Computed values

formula	symmetry	theory	result
antiperovskite La3InO	Pm-3m	r2SCAN+rVV10	elongation of the equilibrium crystal habit 1; flatness of the equilibrium crystal shape 1; percentage of total facet area from the dominant form in the equilibrium morphology 43 %; Wulff-averaged surface energy 1.149 J/m2; formation energy of a 5 nm nanoparticle -1.391 eV per atom; equilibrium crystal shape (ECS) sphericity Ψ 0.95
tetragonal SmCu2Ga2	I4/mmm	r2SCAN	heat of formation -0.49 eV per atom